{"formula": "bare copper(111)", "case": "tricarbonyl(trimethylenemethane)ruthenium adsorbed on a full inhibitor layer of CF3COOH (bound by CF3COOH → C2O2F3* + ½ H2; 6.1 per nm²), less one molecule per cell,, supercell area of 1.48 nm²", "xc": "transition-state theory on rev-vdW-DF2//r2SCAN+rVV10", "remark": "not checked against measurements; with estimated vibrations", "lg(k_des/s⁻¹), molecular desorption, T = 150 °C": 12.6}
{"formula": "methylated amorphous SiO2 (a model of SiOCH), with 2.8 Si-CH3 and 1.4 OH per nm², carrying the product of O-H* + Ru(C6H6)(chd) → O-Ru(C6H6)(chd·H)*", "case": "H2 adsorbed, supercell area of 1.45 nm²", "xc": "transition-state theory on r2SCAN+rVV10", "remark": "not checked against measurements; one patch of a glass that a learned potential made; the slab may have a lower form", "lg(k_des/s⁻¹), molecular desorption, T = 350 °C": 13.0, "lg(k_des/s⁻¹), molecular desorption, T = 450 °C": 13.0}
{"formula": "hydroxylated m-ZrO₂(-111) with 4.5 × 10¹⁴ bridging OH/cm²", "case": "tetrakis(dimethylamido)hafnium adsorbed on a full inhibitor layer of butylphosphonic acid (bound by BuPO3H2 + OH* → PC4H10O3* + H2O; 4.5 per nm²), supercell area of 1.33 nm²", "xc": "transition-state theory on HSE06-D3(BJ)//r2SCAN+rVV10", "remark": "not checked against measurements; the reference layer relaxed to a lower form; with estimated vibrations", "lg(k_des/s⁻¹), molecular desorption, T = 150 °C": 11.6}
{"formula": "bare molybdenum(110)", "case": "Mo(CO)6 adsorbed on a full inhibitor layer of butanal (bound by butanal → C4H7O* + ½ H2; 5.9 per nm²), less one molecule per cell,, supercell area of 1.54 nm²", "xc": "transition-state theory on r2SCAN+rVV10", "remark": "not checked against measurements; with estimated vibrations", "lg(k_des/s⁻¹), molecular desorption, T = 150 °C": 12.5}